Calculated properties

rhombohedral Li2TaNbO6 (space group R-3) (ε_[11-20] = -0.5%, uniaxial) was studied in revPBE (remark: doubtful), where its harmonic average of the effective mass of holes over crystal directions equals 1.753 m₀.
Within r²SCAN, tetragonal LiPO2 (space group P4mm) is found to have a harmonic average of the effective mass of holes over crystal directions of 0.924 m₀.
Within PW91, LiBO2 (space group P21/c) (at 2 GPa) (remark: doubtful) is found to have a harmonic average of the effective mass of holes over crystal directions of 2.140 m₀.
Within LDA, HfZrSn2S8 (space group P3m1) (-0.8% biaxial strain in the (0001) plane) is found to have a harmonic average of the effective mass of holes over crystal directions of 0.737 m₀, a strain energy of 1.648 meV per atom and an average in-plane stress (σ_xx + σ_yy)/2 (tensile > 0) of -1.373 GPa.
ZrPtS4 (space group P2/m) was studied in GGA-PBE, where its harmonic average of the effective mass of holes over crystal directions equals 0.531 m₀.
Within GGA-PBE, tetragonal LaNaTi2O6 (space group P4/mmm) (remark: doubtful) is found to have a harmonic average of the effective mass of holes over crystal directions of 1.276 m₀.
Within GGA-PBEsol, trigonal AlAsO4 (space group P3121) (constrained to the AlPO4 lattice) (remark: doubtful) is found to have a harmonic average of the effective mass of holes over crystal directions of 4.040 m₀.
Within GGA-PBEsol, hexagonal Sr5As3H (space group P63/mcm) is found to have a harmonic average of the effective mass of holes over crystal directions of 0.201 m₀.
Within rSCAN, BaCaTi2O6 (space group Pmm2) (remark: doubtful) is found to have a harmonic average of the effective mass of holes over crystal directions of 1.397 m₀.
Within WC, Al8P3As5 (space group Cm) (Cm order with 46% unlike pairs) is found to have a harmonic average of the effective mass of holes over crystal directions of 0.260 m₀.
K3TaO8 (space group I-42m) (+0.75% biaxial strain in the (001) plane) was studied in WC, where its harmonic average of the effective mass of holes over crystal directions equals 3.687 m₀.
orthorhombic Sc2GaN3 (space group Immm) was studied in LAK, where its harmonic average of the effective mass of holes over crystal directions equals 0.480 m₀.
Within r²SCAN, SrSc2HfO6 (space group Pmc21) (remark: doubtful) is found to have a harmonic average of the effective mass of holes over crystal directions of 1.688 m₀.
orthorhombic K4Cl3Br (space group Pmmm) was studied in LAK, where its harmonic average of the effective mass of holes over crystal directions equals 1.017 m₀.
Within GFN1-xTB (tight binding), triclinic Si11GeN16 (space group P1) (remark: doubtful) is found to have a harmonic average of the effective mass of holes over crystal directions of 2.477 m₀.
KLiH2Te2 (space group Pm) (-0.8% uniaxial strain along [001]) was studied in GGA-PBE, where its harmonic average of the effective mass of holes over crystal directions equals 0.803 m₀, its strain energy equals 0.117 meV per atom and its uniaxial stress σ (positive in tension) equals -0.115 GPa.